Calculated properties

Within DFT (r2SCAN), La2CuS4 (space group P21/m) is found to have an elastic constant C44 of 36.6 GPa, an elastic constant C55 of 43.7 GPa, an elastic constant C66 of 37.2 GPa, an elastic constant C15 of -12.0 GPa, an elastic constant C25 of 2.0 GPa and an elastic constant C35 of 0.5 GPa.
SnMn2F8 (space group C2/m) was studied in r2SCAN+U, where its Mn 3d orbital occupancy per atom equals 5.1, its VBM-referenced center of mass of the occupied Mn 3d partial DOS equals -1.64 eV, its Sn 5s orbital occupancy per atom equals 0.5, its VBM-referenced center of mass of the occupied Sn 5s partial DOS equals -8.42 eV, its Sn 5p orbital occupancy per atom equals 0.6 and its VBM-referenced center of mass of the occupied Sn 5p partial DOS equals -5.99 eV.
Within DFT (r2SCAN), Sn2Mg2Ca2Ba (space group R-3m) (remark: metallic, and in good metals electrons carry most of the heat) is found to have a K/μ of 1.34, a longitudinal wave speed cL of 4.14 km s⁻¹, a shear sound velocity of 2.53 km s⁻¹, a Debye velocity of 2.80 km s⁻¹, a TD of 265 K and a minimum phonon thermal conductivity of 0.52 W/m·K.
Within DFT (r2SCAN), U2AsON (space group P3m1) is found to have an electric field gradient Vzz at As of -2.55 ×10²¹ V/m², an EFG asymmetry parameter η at the As site of 0.59, an As quadrupolar coupling constant CQ (absolute value) of 19.2 MHz, a highest As NQR frequency of 10.1 MHz, an electric field gradient Vzz at O of -0.99 ×10²¹ V/m² and an EFG asymmetry parameter η at the O site of 0.66.
Within r2SCAN+rVV10, Cs2MgI3Br (space group Immm) is found to have a convex hull distance ΔE_hull of 21 meV per atom, a cohesive energy of the solid of 2.97 eV atom⁻¹, a crystal density of 4.23 g/cm³ and a formation enthalpy with spin-orbit coupling of -1.639 eV atom⁻¹.
CoFeSc4 (space group P4/mmm) was studied in DFT (r2SCAN), where its interband ε2 at 0.5 eV equals 19, its interband ε2 at 0.75 eV equals 27, its interband ε2 at 1 eV equals 27, its interband ε2 at 1.25 eV equals 21, its interband ε2 at 1.5 eV equals 25 and its interband ε2 at 2 eV equals 14.
In5AuRh4 (space group P4/mmm) was studied in DFT (r2SCAN), where its interband ε2 at 3 eV equals 10 and its interband ε2 at 5 eV equals 9.9.
La8Co3Zn2 (space group P2/m) was studied in DFT (r2SCAN), where its ρλ along the worst axis equals 44.5 ×10⁻¹⁶ Ω m².